Compound, Space group, Method, Remark, Result
Al2 As4 Ba2 Ca1, C2/m, r²SCAN+rVV10 with HSE06 band edges, only lower bounds, p-type pinning level above the valence band edge -0.76 eV; n-type Fermi-level limit below the conduction band edge -0.58 eV
Al1 Cu2 In1 Se4, I-4, r²SCAN with HSE06 band edges, -, p-type pinning level above the valence band edge -0.14 eV; n-type Fermi-level limit below the conduction band edge 0.40 eV
Al4 P6 S18, C2, r²SCAN+rVV10 with HSE06 band edges, -, p-type pinning level above the valence band edge 0.47 eV; n-type Fermi-level limit below the conduction band edge 1.16 eV
Cu1 In1 Mg1 Te3, Cm, r²SCAN+rVV10 with HSE06 band edges, -, p-type pinning level above the valence band edge 0.28 eV; n-type Fermi-level limit below the conduction band edge 0.56 eV
O22 Sn5 W8, P6_3/m, r²SCAN with HSE06 band edges, only lower bounds, p-type pinning level above the valence band edge 0.62 eV; n-type Fermi-level limit below the conduction band edge 0.19 eV
Bi2 Dy1 I1 O4, P4/mmm, r²SCAN with HSE06 band edges, -, p-type pinning level above the valence band edge 0.34 eV; n-type Fermi-level limit below the conduction band edge -0.39 eV
Ag1 P2 Sc1 Se6, P-31c, r²SCAN+rVV10 with HSE06 band edges, -, p-type pinning level above the valence band edge -0.07 eV
β-YDS, -, r²SCAN with HSE06 band edges, -, p-type pinning level above the valence band edge 1.63 eV; n-type Fermi-level limit below the conduction band edge 0.85 eV
wurtzstannite Cu2HgGeS4, -, r²SCAN with HSE06 band edges, -, p-type pinning level above the valence band edge 0.16 eV; n-type Fermi-level limit below the conduction band edge 0.34 eV
Cu1 K1 S1, Pnma, r²SCAN+rVV10 with HSE06 band edges, only lower bounds, p-type pinning level above the valence band edge 0.53 eV; n-type Fermi-level limit below the conduction band edge 0.52 eV
Nb2 O15 P4, P2_1, r²SCAN with HSE06 band edges, only lower bounds, p-type pinning level above the valence band edge 2.06 eV; n-type Fermi-level limit below the conduction band edge 0.35 eV
As1 Cu1 Sr1, P6_3/mmc, r²SCAN with HSE06 band edges, only lower bounds, p-type pinning level above the valence band edge -2.26 eV; n-type Fermi-level limit below the conduction band edge 0.32 eV
dysprosium(III) oxide (Dy2O3), Ia-3, r²SCAN with HSE06 band edges, -, p-type pinning level above the valence band edge 0.58 eV; n-type Fermi-level limit below the conduction band edge -0.07 eV
NASICON NaSn2(PO4)3, R-3c, r²SCAN with HSE06 band edges, only lower bounds, p-type pinning level above the valence band edge 1.36 eV; n-type Fermi-level limit below the conduction band edge 0.73 eV
Mg2Ge3O8, C2/m, r²SCAN with HSE06 band edges, -, p-type pinning level above the valence band edge 1.76 eV; n-type Fermi-level limit below the conduction band edge 0.77 eV
Tm4O4(BO3)Cl, P21/c, r²SCAN with HSE06 band edges, -, p-type pinning level above the valence band edge 1.18 eV; n-type Fermi-level limit below the conduction band edge 1.16 eV
B6 Ba2 Mg1 O12, R-3, r²SCAN with HSE06 band edges, only lower bounds, p-type pinning level above the valence band edge 1.58 eV; n-type Fermi-level limit below the conduction band edge 1.56 eV
cubic Ag2O, Pn-3m, r²SCAN with HSE06 band edges, -, p-type pinning level above the valence band edge -0.39 eV; n-type Fermi-level limit below the conduction band edge -0.48 eV
O1 S1 Zn2, I-42d, r²SCAN with HSE06 band edges, -, p-type pinning level above the valence band edge 0.34 eV; n-type Fermi-level limit below the conduction band edge -0.87 eV
Cu1 Nd1 S2, P2_1/c, r²SCAN with HSE06 band edges, -, p-type pinning level above the valence band edge -0.15 eV; n-type Fermi-level limit below the conduction band edge 0.91 eV
B1 calcia, -, r²SCAN with HSE06 band edges, only lower bounds, p-type pinning level above the valence band edge -0.10 eV; n-type Fermi-level limit below the conduction band edge -0.37 eV
Fe1 Sb1 Se1, P2_1/c, r²SCAN with HSE06 band edges, -, p-type pinning level above the valence band edge 0.10 eV; n-type Fermi-level limit below the conduction band edge -0.07 eV
Pr2(HPO3)3·H2O, P2_1/c, r²SCAN with HSE06 band edges, only lower bounds, p-type pinning level above the valence band edge 2.99 eV; n-type Fermi-level limit below the conduction band edge 2.64 eV
As4 Be1 Si2 Zn1, I-4, r²SCAN with HSE06 band edges, -, p-type pinning level above the valence band edge -0.23 eV; n-type Fermi-level limit below the conduction band edge 0.38 eV
F1 Na5 O16 Pr4 Si4, I-4, r²SCAN with HSE06 band edges, only lower bounds, p-type pinning level above the valence band edge 1.90 eV; n-type Fermi-level limit below the conduction band edge 1.05 eV
La2 Mg1 Te5 Zn1, Cmc2_1, r²SCAN+rVV10 with HSE06 band edges, -, p-type pinning level above the valence band edge 0.11 eV; n-type Fermi-level limit below the conduction band edge -0.01 eV
As4 Mg1 Sn2 Zn1, I-4, r²SCAN+rVV10 with HSE06 band edges, -, p-type pinning level above the valence band edge 0.27 eV; n-type Fermi-level limit below the conduction band edge -0.30 eV
Ba1 Hf1 N2, P4/nmm, r²SCAN with HSE06 band edges, -, p-type pinning level above the valence band edge 0.30 eV; n-type Fermi-level limit below the conduction band edge -0.91 eV
scandium oxide chloride (ScOCl), Pmmn, r²SCAN+rVV10 with HSE06 band edges, only lower bounds, p-type pinning level above the valence band edge 0.86 eV; n-type Fermi-level limit below the conduction band edge -0.31 eV
ZnAlAsS, R3m, r²SCAN with HSE06 band edges, -, p-type pinning level above the valence band edge 0.28 eV; n-type Fermi-level limit below the conduction band edge 0.60 eV
Ga4GeSb2Te, I-42m, r²SCAN+rVV10 with HSE06 band edges, -, p-type pinning level above the valence band edge -0.06 eV; n-type Fermi-level limit below the conduction band edge 0.57 eV
Mo2 O11 P2, Pnma, r²SCAN with HSE06 band edges, -, p-type pinning level above the valence band edge 1.79 eV